Task: estimate the HSE06 result for Ag in an interstitial position in ordered Hf<sub>0.5</sub>Zr<sub>0.5</sub>O<sub>2</sub> (space group Cmmm) (chemical potentials referenced to the elemental phases) (remark: a lower state may be missing; not checked against measurements).
Answer: defect formation energy at mid-gap 3.72 eV, q minimizing the formation energy E<sub>f</sub>(q) at E<sub>F</sub> = E<sub>g</sub>/2 above the VBM 1 e, formation energy E<sub>f</sub> of the defect with charge +3 for a Fermi level at the top of the valence band -1.49 eV, formation energy E<sub>f</sub> of the defect with charge +2 for a Fermi level at the top of the valence band -0.47 eV, formation energy E<sub>f</sub> of the defect with charge +1 for a Fermi level at the top of the valence band 1.04 eV and formation energy E<sub>f</sub> of the defect with charge -1 for a Fermi level at the top of the valence band 10.38 eV